DFT results

compound, space group, case, theory, remark, result
NbWB2, Amm2, -, hybrid DFT (HSE06), doubtful: it includes the strain energy of another functional's geometry, formation enthalpy -0.68 eV atom⁻¹
Ba3SnO4, Amm2, -, WC, -, formation enthalpy -2.29 eV atom⁻¹
molybdenum disulphide, R-3m, -, DFT (r2SCAN), -, density of electronic states g(E) within roughly 0.2 eV on either side of the Fermi level 0.450 states/eV per atom; Fermi-surface average of vF 3.578 10⁵ m/s
Mg4Rh2CoAu, R-3m, -, DFT (r2SCAN), -, density of electronic states g(E) within roughly 0.2 eV on either side of the Fermi level 0.329 states/eV per atom; spin polarization near the Fermi level -20.24 %; highest spin moment of any atom 1.521 μB
Co3Ni2Cu, C2/m, -, DFT (r2SCAN), -, total magnetic moment per atom 1.12 Bohr magnetons per atom
C2H6Br5SeTa, Cmc21, at 2 GPa, rVV10, without LO-TO splitting, top zone-centre optical mode 3103 cm-1
Zr2Nb2Ta4SiGe3, I4mm, -, DFT (r2SCAN), -, V/N 17.8 Å^3/atom
Bi4Te4SeS, P2/m, -2.25% uniaxial strain along [010], GW (G0W0 from r2SCAN), -, calculated band gap 0.77 eV